{"formula": "SrMg2As2", "sg": "P-3m1", "case": "(10-11) surface", "xc": "r2SCAN+rVV10", "ionization potential (IP) [eV]": 3.96}
{"formula": "CdAlAsSe", "sg": "Pca21", "xc": "r2SCAN", "E_form [eV atom⁻¹]": -0.70}
{"formula": "Hg2SiSe4", "sg": "I-42m, #121", "case": "temperature: 300", "xc": "HSE06", "highest principal lattice thermal conductivity at 300 K from the Peierls–Boltzmann equation with the HSE06 hybrid functional [W m⁻¹ K⁻¹]": 1.08, "isotropic average of κl at 300 K in the absence of isotopic disorder (HSE06 Boltzmann transport calculation) [W m⁻¹ K⁻¹]": 1.02, "relative contribution of four-phonon processes to the scattering of heat-carrying modes at 300 K, from the Boltzmann transport equation with HSE06 [%]": 26.3, "thermal-conductivity-weighted median phonon mean free path at 300 K from HSE06 BTE calculations [nm]": 68.7, "aa component of the lattice thermal conductivity tensor at 300 K (phonon Boltzmann equation, DFT-HSE06) [W m⁻¹ K⁻¹]": 0.98, "HSE06-BTE κl ∥ b at 300 K [W m⁻¹ K⁻¹]": 0.98}
{"formula": "Ti3Ta2C4", "sg": "C2/m, #12", "xc": "r2SCAN", "Drude plasma frequency calculated with r2SCAN [eV]": 3.25, "electrical resistivity of a square nanowire 8 nm wide at 300 K (r2SCAN) [μΩ-cm]": 38.5, "Ziman resistivity ρe-ph at T = 77 K (r²SCAN) [μΩ-cm]": 2.73, "Drude scattering time τ at 300 K [fs]": 16.0, "r2SCAN relative temperature coefficient of the electron-phonon resistivity, d(ln ρ)/dT, at 300 K [% per K]": 0.463, "resistivity anisotropy ρ_max/ρ_min (r2SCAN)": 1.83}
{"formula": "RbReO4(111) surface", "sg": "I41/a, #88", "xc": "r2SCAN+rVV10", "specific surface energy [J m-2]": 0.32}
{"formula": "ordered Hg0.5Cd0.5Te", "sg": "R3m, #160", "xc": "vdW-DF3-opt2", "magnetic moment [μ_B/atom]": 0.00}
{"formula": "Fe5Co(110) surface", "sg": "P4/mmm, #123", "xc": "r2SCAN", "specific surface energy [J m-2]": 2.62}
{"formula": "GaSiO3", "sg": "I41/a", "case": "(100) surface", "xc": "r2SCAN", "specific surface energy [J m-2]": 0.90}